DFT results

According to PET-OMAD-S (machine-learned potential), HfV₃Al₂C₂ (P3m1) (remark: without LO-TO splitting) has a highest zone-center phonon of 700 cm⁻¹.

According to SevenNet-l3i5 (machine-learned potential), KBiNb₂O₆ (I4̄2m) (remark: without LO-TO splitting) has a highest zone-center phonon of 700 cm⁻¹.

At the vdW-DF-cx level, Zr₆AuBi₂ (P6̄2m) (remark: without LO-TO splitting) shows a highest zone-center phonon of 206 cm⁻¹.

According to DFT-HSE06, IrCu₂Al₄ (Cmmm) (remark: without LO-TO splitting) has a highest zone-center phonon of 386 cm⁻¹.

According to DFT-PBEsol, Ba₂CoLiN (P4/mmm) (remark: without LO-TO splitting) has a highest zone-center phonon of 773 cm⁻¹.

According to PET-MAD-S 1.6 (machine-learned potential), BaLuTe₂Cl (P4/mmm) (remark: without LO-TO splitting) has a highest zone-center phonon of 312 cm⁻¹.

According to DFT-PBEsol, Ba₆InAu (I4/mmm) (remark: without LO-TO splitting) has a highest zone-center phonon of 109 cm⁻¹.

At the rVV10 level, C₁₆H₂₂Br₆F₂Sb₂Sn (P1̄) (remark: without LO-TO splitting) shows a highest zone-center phonon of 3127 cm⁻¹.

According to DFT-PBEsol, Ca₂PtAu (Amm2) (-1.2% uniaxial deformation along [100]) (remark: without LO-TO splitting) has a highest zone-center phonon of 207 cm⁻¹.

According to SevenNet-l3i5 (machine-learned potential), La₆SnPb₂ (Amm2) (remark: doubtful; without LO-TO splitting) has a highest zone-center phonon of 130 cm⁻¹.

According to Stillinger-Weber (force field), Hg₃Zn₄Te₇ (R3m) (43% unlike-species pairs, R3m ordering) (remark: without LO-TO splitting) has a highest zone-center phonon of 270 cm⁻¹.

According to DFT-HSE06, C4H12I4N2 (P-1) (at 1.5 GPa) (remark: without LO-TO splitting) has a highest zone-center phonon of 3291 cm⁻¹.

According to DFT-PBEsol, C4H12Cl2CoN20 (P4nc) (at 8 GPa) (remark: without LO-TO splitting) has a highest zone-center phonon of 3437 cm⁻¹.

At the PET-OMat-S (machine-learned potential) level, Nb₃Ru₄Zn (R3̄m) (remark: without LO-TO splitting) shows a highest zone-center phonon of 207 cm⁻¹.

At the PET-OMat-S (machine-learned potential) level, W2RuNi (P4/mmm) (remark: without LO-TO splitting) shows a highest zone-center phonon of 230 cm⁻¹.

At the MACE-MPA-0 (machine-learned potential) level, Y₂Sc₂O (P4/mmm) (remark: without LO-TO splitting) shows a highest zone-center phonon of 310 cm⁻¹.

At the MEAM (force field) level, MnNi₄ (I4/m) (remark: without LO-TO splitting) shows a highest zone-center phonon of 276 cm⁻¹.

According to vdW-DF3-opt1, ScBiO4 (Cmmm) (remark: without LO-TO splitting) has a highest zone-center phonon of 665 cm⁻¹.

According to MACE-MPA-0 (machine-learned potential), Cr₇Ga (I4/mmm) (remark: without LO-TO splitting) has a highest zone-center phonon of 302 cm⁻¹.

At the PET-OMat-S (machine-learned potential) level, Cu₃SiTe₄ (I4̄2m) (remark: without LO-TO splitting) shows a highest zone-center phonon of 317 cm⁻¹.

At the DFT-PBEsol level, GdSn3 (Pm-3m) (remark: not the ground state; without LO-TO splitting) shows a highest zone-center phonon of 139 cm⁻¹.

According to PET-OMat-S (machine-learned potential), Ru₅Ni₃ (Im3̄m) (remark: without LO-TO splitting) has a highest zone-center phonon of 260 cm⁻¹.

At the PET-OMat-S (machine-learned potential) level, Hf₄PbC₂As (P6̄m2) (remark: without LO-TO splitting) shows a highest zone-center phonon of 548 cm⁻¹.

At the BEEF-vdW level, Rh7Ag (Fm-3m) (remark: without LO-TO splitting) shows a highest zone-center phonon of 239 cm⁻¹.

According to PET-OMat-S (machine-learned potential), Hf₂TiVO₈ (C2/m) (remark: without LO-TO splitting) has a highest zone-center phonon of 769 cm⁻¹.

According to BEEF-vdW, NaZnP (P6̄m2) (remark: without LO-TO splitting) has a highest zone-center phonon of 328 cm⁻¹.

According to EAM (force field), PtAu2Ni4 (Cmmm) (remark: without LO-TO splitting) has a highest zone-center phonon of 267 cm⁻¹.

At the GFN1-xTB (tight binding) level, Pb₅HgSe₆ (C2/m) (remark: without LO-TO splitting) shows a highest zone-center phonon of 184 cm⁻¹.

At the MACE-MPA-0 (machine-learned potential) level, HfTi₂PdNi₃P₄ (Pm) (remark: without LO-TO splitting) shows a highest zone-center phonon of 345 cm⁻¹.

According to DFT (LDA), L12 LaSn₃ (remark: without LO-TO splitting) has a highest zone-center phonon of 152 cm⁻¹.

At the DFT-PBEsol level, TiTcPtAl (F4̄3m) (remark: without LO-TO splitting) shows a highest zone-center phonon of 315 cm⁻¹.

According to PBEsol+D3(BJ), TeAsI (P3m1) (remark: without LO-TO splitting) has a highest zone-center phonon of 223 cm⁻¹.